{"formula": "α-cristobalite SiO2(101) with 4.9 single silanols per nm²", "case": "band of the bend of OH bonded to Al and Si (one mode per cell) at the reacting site before the step Al-O-H* + Hf(NMe2)4 → Al-O-Hf(NMe2)3* + HNMe2 (earlier: AlMe3 monomer binds at O-H and loses Me as CH4, then H2O replaces the grafted group's Me with OH, releasing CH4 (twice)), 1.6 nm² cell", "xc": "DFT (PBEsol)", "remark": "such values missed their lab check in r2SCAN+rVV10", "harmonic frequency ω [cm^-1]": 1165}